Computed values

When HCOO adsorbed on Ru(0001) precovered with 2.5 acac per nm² (1.59 nm² cell, acac: acetylacetonate) is calculated with RPBE//rev-vdW-DF2 (remark: the same calculation in rev-vdW-DF2 missed its lab check on clean surfaces; the clean surface's cell may differ in width), the change in adsorption energy relative to the clean surface (positive = weaker binding) is 0.15 eV. We ran rev-vdW-DF2 on HCOOH adsorbed on Mo(110) precovered with 1.1 PhMe per nm² (1.75 nm² cell) (remark: this method missed its lab check on clean surfaces; the clean surface's cell may differ in width) and found that its change in adsorption energy relative to the clean surface (positive = weaker binding) is 0.00 eV.